formula  symmetry  system  theory  remark  result
Ta5WV4  P4/mmm, #123  -  HISS  -  computed band gap 0.00 eV
CuCr4AlSe8  F-43m  -1% uniaxial strain along [110]  PBEsol  -  computed band gap 0.00 eV
Ge3Si5  Pmm2, #25  -  r2SCAN0  -  computed smallest direct gap 1.896 eV
Hf2Ir2Co2GaAl  P-4m2, #115  -  r2SCAN  -  computed band gap 0.00 eV
ZrWGe2Si2  C2/m, #12  at 2.5 GPa  SevenNet-0 (machine-learned potential)  -  volume 15.7 Å³/atom
MoZrVS6  P3m1, #156  -  r2SCAN+rVV10  doubtful: it includes the strain energy of another functional's geometry  formation energy -1.16 eV/atom
Rb2LiCdF6  Fm-3m  -  PBEsol  -  density of states within about 0.2 eV of the Fermi level 0.741 states/eV per atom
Sr2CoGe  R3m, #160  +1% uniaxial strain along [0001]  SG4  -  density of states within about 0.2 eV of the Fermi level 1.030 states/eV per atom; energy relative to the unstrained cell 0.256 meV/atom; uniaxial stress, positive in tension 0.363 GPa
MnFe  P-6m2, #187  P-6m2 order with 64% unlike pairs  r2SCAN  -  computed band gap 0.00 eV
C4H9Cl2F3O3PSeSb  P21/c, #14  -  vdW-DF-cx  -  hole mass (harmonic mean over directions) 3.243 m_e
digallium trisulfide (Ga2S3)  I41md, #109  +2% uniaxial strain along [001]  PBEsol  -  mean electron effective mass 0.26 m_e
C7H9NO2Se  P1, #1  +2.4% uniaxial strain along [001]  HSEsol  -  computed smallest direct gap 5.166 eV